Q: What does DFT-PBEsol give for the (11-20) surface of FeCoSi4 (space group R-3m) (5.7 Å film) (remark: doubtful)?
A: The mean distance to the nearest neighbour is 2.270 Å, the distance between the film's outermost nuclei is 3.903 Å and the shortest distance between two atoms is 2.241 Å.

Task: estimate the DFT-PBEsol result for a (100)-oriented surface of Pt2GeSi (space group Pmn21) (7.3 Å slab).
Answer: mean distance to the nearest neighbour 2.400 Å, distance between the film's outermost nuclei 5.832 Å and shortest distance between two atoms 2.338 Å

Q: What does DFT-PBEsol give for a (010)-oriented surface of Ta2TiVC4 (space group C2/m) (7.7 Å slab)?
A: The mean distance to the nearest neighbour is 2.068 Å, the distance between the film's outermost nuclei is 6.190 Å and the shortest distance between two atoms is 1.945 Å.

Task: estimate the DFT (LDA) result for a (110)-oriented surface of B2 ruthenium monoaluminide (10.5 Å slab).
Answer: mean distance to the nearest neighbour 2.545 Å, distance between the film's outermost nuclei 8.344 Å and shortest distance between two atoms 2.534 Å

Q: What does DFT-PBE give for the (001) surface of Ca2InN (space group Cmcm) (5.0 Å film)?
A: The mean distance to the nearest neighbour is 2.482 Å, the distance between the film's outermost nuclei is 2.706 Å and the shortest distance between two atoms is 2.335 Å.

Task: estimate the DFT-PBEsol result for a (110)-oriented surface of fcc copper (6.3 Å slab).
Answer: mean distance to the nearest neighbour 2.442 Å, distance between the film's outermost nuclei 4.857 Å and shortest distance between two atoms 2.429 Å

Q: What does DFT-PBE give for a (11-20)-oriented surface of titanium monosulphide (TiS) (space group P-6m2) (11.4 Å slab)?
A: The mean distance to the nearest neighbour is 2.446 Å, the distance between the film's outermost nuclei is 10.19 Å and the shortest distance between two atoms is 2.398 Å.

Q: What does DFT-PBEsol give for a (100)-oriented surface of SrCuNiAs2 (space group I-4m2) (8.3 Å slab)?
A: The mean distance to the nearest neighbour is 2.484 Å, the distance between the film's outermost nuclei is 6.759 Å and the shortest distance between two atoms is 2.277 Å.

Task: estimate the DFT-PBEsol result for a (001)-oriented surface of B1 magnesium monoxide (10.5 Å slab).
Answer: mean distance to the nearest neighbour 2.102 Å, distance between the film's outermost nuclei 8.492 Å and shortest distance between two atoms 2.092 Å

Q: What does DFT-PBEsol give for the (11-20) surface of Hg5Se2Te3 (space group R3m) (6.8 Å film)?
A: The mean distance to the nearest neighbour is 2.683 Å, the distance between the film's outermost nuclei is 5.052 Å and the shortest distance between two atoms is 2.592 Å.

Q: What does DFT-PBEsol give for a (11-20)-oriented surface of TlAlPAs (space group P3m1) (8.2 Å slab)?
A: The mean distance to the nearest neighbour is 2.443 Å, the distance between the film's outermost nuclei is 7.166 Å and the shortest distance between two atoms is 2.334 Å.

Q: What does DFT-PBEsol give for the (11-20) surface of Y3AlN4 (space group R-3m) (6.7 Å film)?
A: The mean distance to the nearest neighbour is 2.087 Å, the distance between the film's outermost nuclei is 5.165 Å and the shortest distance between two atoms is 1.849 Å.

Q: What does DFT-PBE give for a (11-20)-oriented surface of strontium nitride fluoride (Sr2NF) (space group R-3m) (3.8 Å slab)?
A: The mean distance to the nearest neighbour is 2.351 Å, the distance between the film's outermost nuclei is 1.744 Å and the shortest distance between two atoms is 2.335 Å.

Task: estimate the DFT-PBEsol result for the (11-20) surface of InAlPAs (space group R3m) (10.2 Å film).
Answer: mean distance to the nearest neighbour 2.430 Å, distance between the film's outermost nuclei 9.079 Å and shortest distance between two atoms 2.327 Å

Task: estimate the DFT-r2SCAN result for a (0001)-oriented surface of ScCd3 (space group P63/mmc) (9.6 Å slab).
Answer: mean distance to the nearest neighbour 3.022 Å, distance between the film's outermost nuclei 7.484 Å and shortest distance between two atoms 3.006 Å

Q: What does DFT-PBE give for a (10-10) thin film of zirconium(III) nitride (ZrN) (roughly 8 Å in thickness, outermost Zr sites occupied by Hf)?
A: The mean distance to the nearest neighbour is 2.234 Å, the height between the outermost atoms is 6.859 Å and the distance from a replaced site to the nearest atom of the rest of the film is 2.189 Å.

Q: What does PBE+D3(BJ) give for an ultrathin sheet of Mg2ZnCl6 (space group C2/m) (number of layers: 1)?
A: The mean distance to the nearest neighbour is 2.487 Å, the height between the outermost atoms is 2.780 Å, the lattice constant a is 3.593 Å and the lattice constant b is 18.65 Å.

Q: What does PBE+D3(BJ) give for an ultrathin sheet of zirconium(IV) telluride (ZrTe2) (space group P-3m1) (2L)?
A: The mean distance to the nearest neighbour is 2.886 Å, the height between the outermost atoms is 10.25 Å and the mean spacing of the layers is 6.582 Å.

Q: What does DFT-PBEsol give for a (111) thin film of MgAg3 (roughly 7 Å in thickness, outermost Mg sites occupied by Ti)?
A: The mean distance to the nearest neighbour is 2.872 Å, the height between the outermost atoms is 4.710 Å and the distance from a replaced site to the nearest atom of the rest of the film is 2.885 Å.

Q: What does DFT-PBEsol give for a (11-20)-oriented surface of K2Sn2CTe (space group P3m1) (3.8 Å slab)?
A: The mean distance to the nearest neighbour is 2.720 Å, the distance between the film's outermost nuclei is 3.364 Å and the shortest distance between two atoms is 2.084 Å.

Q: What does DFT-PBE give for a (010)-oriented surface of HgZn3S4 (space group Cm) (5.9 Å slab)?
A: The mean distance to the nearest neighbour is 2.326 Å, the distance between the film's outermost nuclei is 4.431 Å and the shortest distance between two atoms is 2.269 Å.

Task: estimate the DFT-PBE result for a (100)-oriented surface of CsRb4Ca2As3 (space group I4/mmm) (8.2 Å slab).
Answer: mean distance to the nearest neighbour 3.305 Å, distance between the film's outermost nuclei 7.704 Å and shortest distance between two atoms 2.844 Å

Task: estimate the PBE+D3(BJ) result for an ultrathin sheet of titanium trisulphide (TiS3) (space group P21/m) (number of layers: 1).
Answer: mean distance to the nearest neighbour 2.247 Å, height between the outermost atoms 5.673 Å, lattice constant a 3.375 Å and lattice constant b 4.919 Å

Task: estimate the DFT-PBE result for a (11-20)-oriented surface of Cd2SSe (space group R3m) (4.3 Å slab).
Answer: mean distance to the nearest neighbour 2.520 Å, distance between the film's outermost nuclei 2.733 Å and shortest distance between two atoms 2.484 Å